Computed values

Task: estimate the r2SCAN meta-GGA result for O vacancy near the amorphous Al$_{2}$O$_{3}$/amorphous SiO$_{2}$ interface (z = 1.4 Å into a-SiO$_{2}$ (z = 0 at interface 2), bonding neighbors: 1 Al, 1 Si) (remark: one site in one model; not converged with the cell's size; the same calculation in HSE06 missed its lab check).
Answer: +2/0 CTL referenced to the VBM of amorphous Al$_{2}$O$_{3}$ 2.24 eV